First-principles data

Compound & Symmetry & Case & Method & Result \\
\hline
FeRh₂Al₃ & P4/mmm & [100], [001] shear strain component = +5.4% & PET-OMat-S (machine-learned potential) & energy relative to the unstrained cell 13.57 meV/atom; shear stress 6.235 GPa \\
anatase TiO2 & I41/amd & +2.25% shear strain between [001] and [100] & GFN1-xTB (tight binding) & energy relative to the unstrained cell 0.635 meV/atom; shear stress 0.956 GPa \\
aluminum tetraoxycarbide & Cmc2₁ & uniaxial strain ε = +1.5% along [001] & MACE-MPA-0 (machine-learned potential) & energy relative to the unstrained cell 1.354 meV/atom; uniaxial stress, positive in tension 2.331 GPa \\
Mg3La3Pt2Pd & P-62m & -1% biaxial strain in the (0001) plane & PET-OMat-S (machine-learned potential) & energy relative to the unstrained cell 0.898 meV/atom; mean in-plane stress, positive in tension -0.616 GPa \\
CaTiIrAl & P4/nmm & (110) in-plane biaxial strain of -1% & GGA-PBEsol & energy relative to the unstrained cell 2.180 meV/atom; mean in-plane stress, positive in tension -1.941 GPa \\
UIr & P2₁/c & uniaxial strain ε = +4.5% along [010] & CHGNet 0.3.0 (machine-learned potential) & energy relative to the unstrained cell 3.620 meV/atom; uniaxial stress, positive in tension 1.264 GPa \\
ordered IrRh₂Al₁.₅Ga₁.₅ & Pmmm & uniaxial strain ε = +0.8% along [100] & CHGNet 0.3.0 (machine-learned potential) & energy relative to the unstrained cell 0.166 meV/atom; uniaxial stress, positive in tension 0.406 GPa \\
10H-zinc sulfide & - & [112̄0], [11̄00] shear strain component = +2.25% & PET-OMAD-S (machine-learned potential) & energy relative to the unstrained cell 1.006 meV/atom; shear stress 0.744 GPa \\